Benchmark for Li3OCl (Pm-3m)

Lattice constant a: calculated: DFT (PBEsol) 3.841 Å; r2SCAN meta-GGA 3.838 Å; DFT-LDA 3.774 Å | lab: 3.91 Å (antiperovskite)